DFT results

We ran harmonic transition-state theory on rev-vdW-DF2 on *CHNH → *HCN + *H over Ru(10-15) (remark: this method missed its lab check on barriers) and found that its log10 of the forward rate constant in s⁻¹ at 200 °C is 3.5, its log10 of the forward rate constant in s⁻¹ at 300 °C is 5.3, its log10 of the forward rate constant in s⁻¹ at 400 °C is 6.5 and its 300 °C reverse rate constant per site at unit coverages, log10(k/s⁻¹) is 0.8. We ran harmonic transition-state theory on RPBE//rev-vdW-DF2 on MoCl4* + Si* → MoCl3* + SiCl* on Mo(110) (10.7 Si/nm² precoverage) (1.12 nm² cell) (remark: an adsorbed state may be short-lived; the saddle has no imaginary mode on a rigid slab; the surface itself rearranges; a lower minimum lies just before the saddle; may be too fast, as any rise to the separated fragments isn't counted) and found that its common logarithm of the rate constant of the forward reaction in s⁻¹ per site, at 200 °C and unit coverages is 5.8, its common logarithm of the rate constant of the forward reaction in s⁻¹ per site, at 300 °C and unit coverages is 6.8 and its common logarithm of the rate constant of the forward reaction in s⁻¹ per site, at 400 °C and unit coverages is 7.4.